First-principles data

compound & symmetry & case & theory & remark & result \\
\hline
PbTiO3 & Pm-3m & on the lattice of PbHfO3 & PBE & doubtful & directional harmonic mean hole mass ⟨1/m_h*⟩⁻¹ 1.580 m_e \\
L10 FeNi & - & [110] axis strained by -3%, remaining dimensions unchanged & PBE & - & lowest optical-branch frequency at the BZ center (negative for an imaginary mode) 211.7 cm⁻¹ \\